Crystal & System & Functional & Remark & Result \\
\hline
splitting of molecularly adsorbed N$_2$ into 2 N adatoms on the Si-terminated PtSi(011) facet (axes ordered b < a < c) & - & harmonic transition-state theory on rev-vdW-DF2 & this method missed its lab check on barriers; the surface itself rearranges; a structure isn't fully relaxed; a lower minimum than the products' lies just after the saddle; a much lower path may exist & log10 of the reverse rate constant in s⁻¹ at 300 °C, per site at unit coverages -1.6 \\
dissociation of adsorbed CpH into adsorbed Cp and H on N/Ti-terminated TiN(100) & - & harmonic transition-state theory on RPBE//rev-vdW-DF2 & - & log10 of the reverse rate constant in s⁻¹ at 300 °C, per site at unit coverages 5.4; log10 of the reaction probability per gas-surface collision at 300 °C -11.8 \\
bond-breaking step that turns adsorbed AlClI$_3$ into adsorbed AlClI$_2$ plus iodine adatom on Al/Ir-terminated IrAl(110) & - & harmonic transition-state theory on RPBE//rev-vdW-DF2 & the saddle has no imaginary mode on a rigid slab; further bonds break past the saddle & log10 of the reverse rate constant in s⁻¹ at 300 °C, per site at unit coverages 6.1 \\
SiH$_2$F(ads) → SiHF(ads) + H(ads) on hexagonal MoSi$_2$(10-11) (Si termination) & - & harmonic transition-state theory on rev-vdW-DF2 & this method missed its lab check on barriers & log10 of the reverse rate constant in s⁻¹ at 300 °C, per site at unit coverages 7.9 \\
the reaction Si2* → 2 Si* on Ru(0001) & - & harmonic transition-state theory on r2SCAN+rVV10//rev-vdW-DF2 & the same calculation in rev-vdW-DF2 missed its lab check on barriers & log10 of the reverse rate constant in s⁻¹ at 300 °C, per site at unit coverages 8.6 \\
decomposition of adsorbed SiHCH$_2$CHCH$_2$ to adsorbed CH$_2$CHCH$_2$ and adsorbed SiH on Ni/Si-terminated NiSi(111) & - & harmonic transition-state theory on optB88-vdW//rev-vdW-DF2 & the same calculation in rev-vdW-DF2 missed its lab check on barriers & log10 of the reverse rate constant in s⁻¹ at 300 °C, per site at unit coverages -0.4 \\
breakdown of RhH(PF$_3$)$_3$ already adsorbed on rhodium (111) into RhH(PF$_3$)$_2$* and PF$_3$* & - & harmonic transition-state theory on RPBE//rev-vdW-DF2 & a bond is so stretched that an adsorbate may be little more than its pieces; a ligand is bound by another atom than usual; no saddle was found on the path & log10 of the reverse rate constant in s⁻¹ at 300 °C, per site at unit coverages 7.5 \\
elementary step *BN → *B + *N on the Al-terminated (110) surface of Al$_3$Ti & - & harmonic transition-state theory on r2SCAN+rVV10//rev-vdW-DF2 & the same calculation in rev-vdW-DF2 missed its lab check on barriers; the surface itself rearranges & log10 of the reverse rate constant in s⁻¹ at 300 °C, per site at unit coverages 10.0 \\
the reaction Mo(H2O)(NH)* → Mo(NH)* + H2O* on Mo/N-terminated β-Mo2N(001) & - & harmonic transition-state theory on rev-vdW-DF2 & this method missed its lab check on barriers; the program warned about an electronic state & log10 of the reverse rate constant in s⁻¹ at 300 °C, per site at unit coverages 9.9 \\
reaction Co(iPr-amd)2* → Co(CH3CH(CH2)NC(CH3)NCH(CH3)CH3)(iPr-amd)* + H* on Al/Co-terminated CoAl(110) & iPr-amd: N,N'-diisopropylacetamidinate & harmonic transition-state theory on r2SCAN+rVV10//rev-vdW-DF2 & the same calculation in rev-vdW-DF2 missed its lab check on barriers; the energy of spin polarization is rev-vdW-DF2's; may be off by tenths of an eV, from the treatment of spin; may be bound too weakly, as this method favours another spin; may be too high, as its change with spin is borrowed; the slab's lower magnetic state isn't used & log10 of the reverse rate constant in s⁻¹ at 300 °C, per site at unit coverages -0.6 \\
splitting of chemisorbed WCl$_4$ into adsorbed WCl$_3$ and a chlorine adatom on Si-terminated WSi$_2$(112) with the tetragonal structure & - & harmonic transition-state theory on optB88-vdW//rev-vdW-DF2 & the same calculation in rev-vdW-DF2 missed its lab check on barriers; no saddle, as the path falls straight to the products; a reactant or product has no intact minimum & log10 of the reverse rate constant in s⁻¹ at 300 °C, per site at unit coverages -3.3 \\
the reaction Ir(C2H5)(CO)3* → Ir(CO)3* + C2H5* on Ir(111) & - & harmonic transition-state theory on RPBE//rev-vdW-DF2 & the barrier may be far too high, as the path may not begin at the reactant's lowest pose & log10 of the reverse rate constant in s⁻¹ at 300 °C, per site at unit coverages -3.7 \\
decomposition of adsorbed SiI$_3$N(C(CH$_3$)(NCH$_3$))(CH$_3$) to adsorbed SiI$_2$N(C(CH$_3$)(NCH$_3$))(CH$_3$) and adsorbed I over Ni-terminated δ-Ni$_2$Si(100) (indexed with b < a < c) & - & harmonic transition-state theory on rev-vdW-DF2 & this method missed its lab check on barriers & log10 of the reverse rate constant in s⁻¹ at 300 °C, per site at unit coverages -7.2; log10 of the reaction probability per gas-surface collision at 300 °C 0.0 \\
reaction MoCp(CO)2* → Mo(CO)2* + (Cp)* on Mo(110) precovered with 11.4 O per nm² & 1.75 nm² cell & harmonic transition-state theory on RPBE//rev-vdW-DF2 & the layer rearranges into a higher form than its reference, and a lower one may exist; the layer has a lower arrangement that the search missed; the barrier may be far too high, as the path may not begin at the reactant's lowest pose & log10 of the reverse rate constant in s⁻¹ at 300 °C, per site at unit coverages -1.8 \\
reaction Ti(CH3)2Cp2* → Ti(CH3)2(Cp)* + (Cp)* on Si-terminated C54-TiSi2(111) & - & harmonic transition-state theory on rev-vdW-DF2 & this method missed its lab check on barriers; the surface itself rearranges; a much lower path may exist; DFT didn't follow the whole path & log10 of the reverse rate constant in s⁻¹ at 300 °C, per site at unit coverages 3.1 \\
reaction Al(Me-amd)* → Al* + Me-amd* on Al-terminated θ-CuAl2(001) precovered with 8.2 N per nm² & 1.46 nm² cell, Me-amd: N,N'-dimethylacetamidinate & harmonic transition-state theory on rev-vdW-DF2 & this method missed its lab check on clean surfaces' barriers; the surface itself rearranges; the layer rearranges into a higher form than its reference, and a lower one may exist; an adsorbed atom has sunk below the surface; the saddle has no imaginary mode on a rigid slab; the search may have missed a lower arrangement of the layer; may include a further rebuilding of the surface; the barrier may be too low, as DFT didn't follow the whole path; DFT didn't follow the whole path & log10 of the reverse rate constant in s⁻¹ at 300 °C, per site at unit coverages -0.1 \\
reaction cyclo[CH(SiH$_3$)CHCHCHCH]* → (Cp)* + SiH$_3$* on Si-terminated TaSi$_2$(10-12) & - & harmonic transition-state theory on rev-vdW-DF2 & this method missed its lab check on barriers & log10 of the reverse rate constant in s⁻¹ at 300 °C, per site at unit coverages 5.7; log10 of the reaction probability per gas-surface collision at 300 °C 0.0 \\
elementary step SiFN(CH$_3$)$_2$* → N(CH$_3$)$_2$* + SiF* on Si-terminated RhSi(011) in the MnP structure (b < a < c setting) & - & harmonic transition-state theory on rev-vdW-DF2 & this method missed its lab check on barriers; a lower minimum than the products' lies just after the saddle & log10 of the reverse rate constant in s⁻¹ at 300 °C, per site at unit coverages 11.7 \\
the reaction CO2* → CO* + O* on Al-terminated Al3Ta(110) & - & harmonic transition-state theory on rev-vdW-DF2 & this method missed its lab check on barriers; the saddle has no imaginary mode on a rigid slab; a lower minimum than the products' lies just after the saddle & log10 of the reverse rate constant in s⁻¹ at 300 °C, per site at unit coverages 4.0 \\
the reaction Co(tmeda)Cl2* + Si* → Co(tmeda)Cl* + SiCl* on Co/Si-terminated CoSi(100) & tmeda: tetramethylethylenediamine & harmonic transition-state theory on r2SCAN+rVV10//rev-vdW-DF2 & the same calculation in rev-vdW-DF2 missed its lab check on barriers; the slab's lower magnetic state isn't used & log10 of the reverse rate constant in s⁻¹ at 300 °C, per site at unit coverages 11.2 \\
the reaction CH3NH2* → CH3NH* + H* on Sc/Si-terminated ScSi(010) (axes c < a < b) & - & harmonic transition-state theory on rev-vdW-DF2 & this method missed its lab check on barriers & log10 of the reverse rate constant in s⁻¹ at 300 °C, per site at unit coverages -0.7; log10 of the reaction probability per gas-surface collision at 300 °C -1.1 \\
the reaction Al(C2H5)2(Cp)* → Al(C2H5)(Cp)* + C2H5* on Al-terminated γ-TiAl(110) & - & harmonic transition-state theory on optB88-vdW//rev-vdW-DF2 & the same calculation in rev-vdW-DF2 missed its lab check on barriers; no saddle was found on the path & log10 of the reverse rate constant in s⁻¹ at 300 °C, per site at unit coverages 10.2; log10 of the reaction probability per gas-surface collision at 300 °C 0.0 \\
the reaction Ni(cyclo[C(CHCH3)CHCHCHCH])* → Ni* + cyclo[C(CHCH3)CHCHCHCH]* on Si-terminated NiSi2(111) & - & harmonic transition-state theory on optB88-vdW//rev-vdW-DF2 & the same calculation in rev-vdW-DF2 missed its lab check on barriers & log10 of the reverse rate constant in s⁻¹ at 300 °C, per site at unit coverages 12.5 \\